| Compound | Space group | Theory | Result |
|---|---|---|---|
| Zr3TiAs4 (100) surface | No. 221 | r2SCAN+rVV10 | specific surface energy 0.84 J m-2 |
| ScBeAlC2 | No. 156 | HSE06 | Heyd–Scuseria–Ernzerhof (HSE06) bulk modulus B 188 GPa; HSE06 shear modulus G 162 GPa; HSE06 Young's modulus 377 GPa |
| LiRhSe2 | No. 166 | r2SCAN | net magnetic moment μ 0.00 μ_B/atom |
| Ba13Pd2Pt5 | No. 12 | r2SCAN+rVV10 | ΔEf -0.61 eV atom⁻¹ |